DFT results

| crystal | symmetry | system | functional | remark | result | measured |
|---|---|---|---|---|---|---|
| Cu3MgFe2O8 | C2/m | - | r²SCAN+U | - | density 5.24 g/cm³; energy above competing phases 182 meV/atom; states at Fermi level 0.18 per eV per atom | - |
| Mg5ZnN4 | Pmmn | Cu at an interstitial site | the study of a defect (r²SCAN, against HSE06's band edges) | - | defect's formation energy in mid-gap, under the growth that favours it 1.29 eV; interstitial's formation energy in mid-gap, from its element 0.91 eV | - |
| Fe2CoSn | F-43m | - | r²SCAN | - | density 9.03 g/cm³; energy above competing phases 194 meV/atom; cohesive energy 4.26 eV/atom; states at Fermi level 0.91 per eV per atom | - |
| Zr5CuIn3 | P-62m | - | PBEsol | - | magnetic moment 0.00 μB/atom | - |
| YPd2Cu2Ag(101) surface | Imm2 | - | RPBE | - | adsorption energy of CO by RPBE -0.85 eV | - |
| Ag2HgGeSe4(001) surface | I-42m | - | r²SCAN+rVV10 | - | ionization potential 5.29 eV | - |
| Li4Mn3Ti2O10 | P-1 | - | r²SCAN+U | - | largest atomic moment 4.09 μB; lead of parallel spins over the best other order -22 meV per magnetic atom | - |
| In8SnSi7O28 | Cm | - | r²SCANh | - | formation energy -2.41 eV/atom | - |
| Ag16Zn8CrSn7Te8S24 | Cm | - | r²SCAN+rVV10 | - | formation energy -0.39 eV/atom | - |
| strontium dialuminate(111) surface | C2/c | - | r²SCAN+rVV10 | about 1.5 eV more on a face of like energy | semilocal electron affinity 1.71 eV; semilocal ionisation energy 6.13 eV | - |
| PdCuGe24Si32P6 | P1 | - | r²SCAN | - | shear modulus 56 GPa; Young's modulus 139 GPa | - |
| MnNiRhSn | F-43m | - | r²SCAN | - | magnetic moment 1.25 μB/atom | MnNiRhSn (L2_1 Heusler, Fm-3m): saturation moment per atom 1.01 μB |